Calculated properties

When ZrTa2WC4 (space group I-4m2) is calculated with optPBE-vdW, the D(E) averaged from about 0.4 eV below to about 0.4 eV above EF is 0.378 states/eV per atom. When the (100) surface plane of ThNiSi (space group I41md) (film 8.1 angstroms in thickness) is calculated with LDA, the D(E) averaged from about 0.2 eV below to about 0.2 eV above EF is 0.825 states/eV per atom. We ran LDA on Cd3ZnS2Te2 (space group Pmm2) and found that its calculated width of the largest electronic gap close to EF is 0.316 eV and its calculated E_gap (HOMO-LUMO) is 0.316 eV. We ran HSE06 on the (10-10) surface plane of ThPtAl (space group P-62m) (film 6.2 angstroms in thickness) (remark: doubtful: it includes the strain energy of another functional's geometry) and found that its surface energy γ is 1.65 J/m2. We ran HSE06 on Mg_Sc in NaScP2S6 (space group Fdd2) (sublattice concentration 1/4) (remark: doubtful: it includes the strain energy of another functional's geometry) and found that its substitutional energy is 3.83 eV. When the (010) surface plane of Sr3PdP4 (space group Immm) (film 13.6 angstroms in thickness) is calculated with r2SCAN, the D(E) averaged from about 0.2 eV below to about 0.2 eV above EF is 0.361 states/eV per atom. We ran MACE-MPA-0 (machine-learned potential) on RbKCu2H4 (space group F-43m) (remark: doubtful: the cell's symmetry or starting geometry may have kept it from a lower structure) and found that its G_VRH is 20.86 GPa and its modulus of elasticity (Hill average) is 53.18 GPa. When CaPdAgZn (space group R3m) is calculated with r2SCAN+SOC, the E_form is -0.42 eV/atom. We ran r2SCAN+rVV10 on the (010) surface plane of K2BC3N3 (space group Fdd2) (film 6.6 angstroms in thickness) and found that its surface energy γ is 0.29 J/m2. We ran r2SCAN+SOC on TaTe5 (space group Cmcm) and found that its D(E) averaged from about 0.4 eV below to about 0.4 eV above EF is 0.432 states/eV per atom. When In5Sn6 (space group C2/m) is calculated with PBEsol, the a is 6.420 Å, the b lattice parameter is 11.79 Å, the lattice constant c is 8.278 Å, the calculated density is 7.207 g cm⁻³, the mean NN distance is 3.084 Å and the lattice angle β of the conventional cell is 108.9 °. When a (10-10) film of Nb2Co3Sn (about 9 Å thick (on the ordered crystal's own axes)) is calculated with r2SCAN, the calculated VBM–CBM gap is 0.00 eV.